Simulation summary

Crystal	Symmetry	Method	Polycrystalline transverse sound velocity [km s⁻¹]	Debye temperature Θ_D from the average sound velocity [K]
W3TaMo2Al2	No. 25	PET-OMAD-S (machine-learned potential)	3.018	402.3
Fe6Cr2MoMn3	No. 71	PET-OMat-S (machine-learned potential)	2.944	431.7
Y3GaCu4O8	No. 12	SevenNet-l3i5 (machine-learned potential)	2.554	350.7
Zr5GaCdIn	No. 46	PET-OMat-S (machine-learned potential)	1.856	223.4
Fe8Pt2NiPd	No. 12	PET-OMat-S (machine-learned potential)	1.612	232.3
TiNiCo6	No. 225	MACE-MPA-0 (machine-learned potential)	3.143	466.1
CuAg3Hg2Si2S8	No. 1	PET-OMat-S (machine-learned potential)	1.898	226.5
Ti4W4Co4NiPt3	No. 71	MACE-MPA-0 (machine-learned potential)	2.583	357.0
Be2Si2As3P	No. 6	SevenNet-0 (machine-learned potential)	2.438	308.0
Cs4CuAg3O4	Fmm2	PBEsol	1.310	148.5
Fe6Co2PdPtNi6	No. 42	EAM (force field)	2.260	334.3
RhCo4	No. 139	PBEsol	3.356	498.9